Simulation summary

## tetragonal TaNbMoMn (P4mm, No. 99), (110)-oriented surface, 8.8 Å film
HISS results
calculated Eg: 0.0 eV

## Sn4C2AsSe (Amm2)
HSE06 results
calculated Eg: 0.0 eV